DFT results

We ran SevenNet-0 (machine-learned potential) on ZnScGaC2 (space group P-4m2) and found that its volume is 13.6 Å³/atom.